Ru$_{2}$Si (ruthenium silicide) (space group No. 62) (0.2 at.% Si-rich) was studied in RPBE + dilute-defect thermodynamics (remark: the same calculation in r2SCAN missed its lab check on diffusion in compounds), where its effective diffusion activation energy, Ru vacancy mechanism, c direction, 300 °C, including vacancy formation and migration equals 2.71 eV, its effective diffusion activation energy, Si vacancy mechanism, c direction, 300 °C, including vacancy formation and migration equals 5.38 eV and its c-axis effective activation energy for diffusion mediated by Ru interstitials at 300 °C, E$_{f}$ + E$_{m}$ equals 4.62 eV.
Within HSE06 ΔSCF on r2SCAN+rVV10 geometries, the pristine surface of amorphous Al$_{2}$O$_{3}$ (remark: one small patch, and a learned potential made the glass) is found to have an E$_{B}$(O 1s) (interior site ~4 Å deep, E$_{vac}$ = 0, calibrated to one experimental line) of 536.83 eV.
Within CCSD(T)//ωB97X-D3(BJ), gaseous SnMeCl3 (name: trichloro(methyl)tin) (remark: not checked against measurements) is found to have a first vertical ionization energy of 11.31 eV, an adiabatic IP of 10.53 eV, an electron affinity (vertical) of 0.34 eV, an EA (adiabatic) of 1.67 eV and a VDE of the anion of 3.11 eV.
the Σ33 (714)[11-2] symmetric tilt grain boundary in bcc W was studied in GGA-PBEsol (remark: not checked against measurements), where its work of separation (W$_{sep}$) equals 5.20 J/m^2.
an adlayer of (CH3)3CN on Si-terminated TaSi2(10-12) (2.04 nm² cell) was studied in r2SCAN+rVV10//rev-vdW-DF2 (remark: not checked against measurements; the surface itself rearranges; a forced packing, past saturation), where its integral formation energy per adsorbate at 4.4 nm⁻² coverage, vs. CH$_{4}$(g), NH$_{3}$(g) and H$_{2}$(g) equals 3.02 eV.
rutile TiO2 ((100) film strained 25% of the way to the lattice of RuO2, space group Pnn2, the ideal rutile cell's axes) was studied in GGA-PBEsol (remark: the same calculation in r2SCAN+rVV10 missed its lab check; functionals disagree on whether it's polar; the cell is polar, so this may be a frozen ferroelectric's response; r2SCAN+rVV10 missed a lab check of how strain shifts anatase's soft mode; undoped rutile TiO2 comes out much too soft), where its frequency of the a-polarised soft phonon equals 102 cm⁻¹, its soft-mode frequency along the b axis equals 106 cm⁻¹, its frequency of the c-polarised soft phonon equals 100 cm⁻¹, its fraction of the a-axis ionic permittivity due to the soft mode equals 0.99, its fractional soft-mode contribution to ε$_{ion}$ along b equals 0.99 and its proportion of the ionic dielectric response along c arising from the soft phonon equals 1.
One CO2 molecule in amorphous SiOC (9 at.% C, no H, modeled as Si$_{42}$C$_{10}$O$_{64}$) (at the bottleneck of one simulation cell, within a ring of 7 Si and 7 O, centered 2.27 Å from the nearest atom of the unperturbed glass, shortest contact C···O 2.43 Å) was studied in PBE0-D3(BJ) on r2SCAN+rVV10 geometries (remark: not checked against measurements; the glass is a bond-switching model; for the intact gas, which may also react with the glass), where its permeation barrier (highest point on the lowest-barrier path through the glass, relative to the free gas) equals 0.79 eV and its overall diffusion barrier along the optimal minimum-energy path (MEP) through the glass, referenced to the lowest-energy site equals 1.28 eV.
In-site Zn complexed with an In-site vacancy in bixbyite In$_{2}$O$_{3}$ (charge -1, spin 1/2, on the In site with 6 O at a mean 2.18 Å and the In site with 6 O at a mean 2.19 Å, about C1 symmetry, nucleus: O with 1 O at 1.31 Å and 1 In at 2.47 Å, with the most spin) was studied in DD-PBE0 on HSE06 geometries, where its ¹⁷O isotropic hyperfine coupling constant equals -48.2 MHz, its A$_{dip}$(¹⁷O) (A∥ = A$_{iso}$ + 2A_dip) equals -94.5 MHz, its ¹⁷O quadrupole coupling constant equals 15.5 MHz and its spin-up minus spin-down electron count in the atom's Voronoi cell equals 0.547 electrons.
Within ωB97X-D3(BJ), gaseous YCp2⁻ (singlet, anion of: bis(cyclopentadienyl)yttrium) is found to have a ZPE of 4.538 eV.
the aqueous conversion of [RuO(OH)4] (distorted square pyramidal, singlet) to [RuO2(OH)2(H2O)] (trigonal bipyramidal, triplet) (balanced with H2O(l)) was studied in ωB97M-V/SMD//B3LYP-D4 with no outer waters (remark: not checked against measurements), where its ΔG° at 25 °C equals 28.6 kJ/mol.
Within HSE06 on r2SCAN+rVV10 geometries, wurtzite AlN with Mg on 8.33% of the cation sites and Si on 8.33% of the cation sites (stress-free, one quasi-random Al40Mg4Si4N48 cell, lowest unconstrained path found for polarization reversal in 48 formula units) is found to have a calculated bandgap energy (at the transition state) of 4.55 eV.
The reaction [C2H3O2]* + Hf(OtBu)4 → OtBu* + [C2H3O2]Hf(OtBu)3 (Hf(OtBu)4 = tetrakis(tert-butoxo)hafnium) at a full inhibitor layer of acetic acid (bound by AcOH + OH* → C2H3O2* + H2O; 3.4 per nm²), less one molecule per cell, on a-SiO$_{2}$ slab with 4.1 surface OH per nm² (1.45 nm² surface unit cell) was studied in HSE06-D3(BJ)//r2SCAN+rVV10 (remark: not checked against measurements; one patch of a glass that a learned potential made; the slab has a lower form), where its apparent activation energy relative to the separated reactants equals 0.11 eV, its E$_{a}$ from the adsorbed state equals 1.19 eV, its reaction energy to the adsorbed products, relative to the separated reactants equals -0.34 eV and its ΔE$_{rxn}$ (separated reactants → separated products) equals -0.51 eV.
Within optB88-vdW, WF$_{6}$ on the bare (001) surface of TiSi$_{2}$ in the C54 structure (molecular adsorbate, areal density 0.64 nm⁻²) (remark: the thin slab distorts; the surface is metastable, as it has a lower form; at best metastable, as a reacted form is lower in r2SCAN+rVV10) is found to have a min. d(F–Ti), adsorbate F to surface Ti of 1.96 Å.
Within scalar-relativistic r2SCAN, a pair of neutral H and Zr atoms in vacuum (lowest-energy state found, μ > 0 for Zr(δ+) polarity) is found to have an electric dipole moment at an internuclear distance of 1.2 Å of 1.17 D, an electric dipole moment at an internuclear distance of 1.3 Å of 1.28 D, an electric dipole moment at an internuclear distance of 1.4 Å of 1.41 D and an electric dipole moment at an internuclear distance of 1.5 Å of 1.59 D.
Within r2SCAN + Landauer transport, Cu substituting for Al at the Σ3 (112)[1-10] symmetric tilt grain boundary in L12 Al3Sc (solute coverage 0.61 atoms/nm²) (remark: this method missed its lab check on pure metals' clean boundaries; the solute hardly binds there; the solute's site lies off the boundary plane; may not be converged) is found to have an additional specific resistance due to the solute of 0.090 fΩ m², a specific resistance of 1.87 fΩ m², a mean electron reflectance of 51.2 % and a G/A (Landauer) of 0.2742 ×10¹⁵ S/m².
the electrode reaction [VCl$_{2}$(H$_{2}$O)$_{4}$]⁺ + e⁻ = [VCl$_{2}$(H$_{2}$O)$_{4}$] in aqueous solution was studied in r2SCAN-D4/SMD//B3LYP-D4 with no outer waters and a literature proton hydration energy (remark: the same calculation in ωB97M-V/SMD missed its lab check; the method's mean absolute error on like measurements is 0.26 V), where its E° vs SHE equals -0.11 V.
the gas-phase reaction RuOF4 → RuOF3 + F was studied in a collision-limit estimate on ωB97M(2)//PBE0-D3(BJ) with Lindemann falloff (remark: not checked against measurements), where its log10 of the upper limit to the rate constant in s⁻¹ at 300 °C in 100 Pa of N$_{2}$ equals -9.9.
Within scalar-relativistic ωB97M-V, a pair of neutral Kr and Zr atoms in vacuum (lowest-energy state found, zero impact parameter, as a function of c.m. collision energy) (remark: not checked against measurements) is found to have a distance of closest approach at 1000 eV of 0.634 Å and a distance of closest approach at 3000 eV of 0.4544 Å.
Within RPBE//r2SCAN+rVV10, the reaction N-MoF5* + NH3 + NH3 → N-MoF4(NH2)* + NH3·HF (co-reactant's ligand exchange; following N-H* + MoF6 → N-MoF5* + HF; the grafted Mo is bonded to one N of the surface; one surface proton has also moved) on beta-Si$_{3}$N$_{4}$ (0001) surface, 6.0 NH$_{2}$/nm² + 6.0 NH/nm² (surface cell area 1.50 nm²) (remark: r2SCAN+rVV10 missed its lab check on barriers; the relay never takes the proton) is found to have an activation barrier from the adsorbed state of 0.81 eV, a TS energy vs. separated reactants of 0.69 eV and a reverse barrier from an intermediate of 0.31 eV.
a single layer of Ga$_{2}$Se$_{3}$ adopting an α-In$_{2}$Se$_{3}$-type lattice (uniform polarization reversal at fixed lattice, starting with the fourfold metal below and sixfold above, s is the path length over all atoms) was studied in r2SCAN+rVV10 (remark: not checked against measurements), where its energy relative to the start at s = 0.29 Å equals 5.1 meV per 5-atom cell, its energy relative to the start at s = 0.68 Å equals 20.7 meV per 5-atom cell, its energy relative to the start at s = 1.07 Å equals 37.0 meV per 5-atom cell, its energy relative to the start at s = 1.43 Å equals 42.1 meV per 5-atom cell, its energy relative to the start at s = 1.65 Å equals 40.8 meV per 5-atom cell and its energy relative to the start at s = 1.98 Å equals 37.5 meV per 5-atom cell.
the aqueous conversion of [TiO(C2H6O7P2)(H2O)3] (distorted octahedral, singlet, ligand bound by 2 phosphoryl O, protonated at alcohol O and phosphoryl O ×2) to [Ti(C2H6O7P2)(OH)2(H2O)] (octahedral, singlet, ligand bound by 1 alcohol OH and 2 phosphoryl O, protonated at coordinated alcohol O and phosphoryl O ×2) (balanced by liquid water; ligand, in any protonation state: 1-hydroxyethane-1,1-diphosphonate) was studied in r2SCAN-D4/SMD//B3LYP-D4 with no outer waters (remark: not checked against measurements), where its ΔG° at 25 °C equals 0.6 kJ/mol.
Within ωB97M-V//PBE0-D3(BJ), the gas-phase reaction Fe(iPr-fmd)2 → Fe(iPr-fmd) + iPr-fmd (iPr-fmd: N,N'-diisopropylformamidinato) (remark: not checked against measurements; spin-contaminated; a ground state's spin is unsure) is found to have a bond dissociation energy at 298 K (as an enthalpy) of 422.9 kJ/mol, a Gibbs free energy of reaction at 298 K and 1 bar of 363 kJ/mol, a Gibbs free energy of reaction at 500 K and 1 bar of 319 kJ/mol and a Gibbs free energy of reaction at 700 K and 1 bar of 275 kJ/mol.
Within rev-vdW-DF2, SiHF$_{2}$(ads) → SiF$_{2}$(ads) + H(ads) on CoSi$_{2}$(110) with mixed Co/Si termination (remark: not checked against measurements) is found to have a reaction energy at infinite separation of the adsorbed species of 0.06 eV.
Within r²SCAN, a Si dangling bond (backed by three Si, a centre of the Pb family) with added H near the interface of SiO$_{2}$ on Si$_{0.75}$Ge$_{0.25}$(110) pseudomorphic to Si (d$_{int}$ = 0.8 Å (in Si$_{0.75}$Ge$_{0.25}$, from interface #2)) (remark: one site in one model; a lower structure may be missing; the same calculation in HSE06 missed its lab check) is found to have a dissociation energy for release of a free H atom, defect charge q = 0 in both initial and final states of 3.37 eV, a H binding energy E$_{b}$ (free-atom reference, E$_{F}$ at the Si$_{0.75}$Ge$_{0.25}$ VBM, positive = bound) of 3.37 eV, an energy released on binding a free H atom with the Fermi level in the middle of the Si$_{0.75}$Ge$_{0.25}$ band gap of 3.37 eV and an E$_{b}$ vs. free H atom (E$_{F}$ = E$_{c}$ of Si$_{0.75}$Ge$_{0.25}$, > 0 if bound) of 3.37 eV.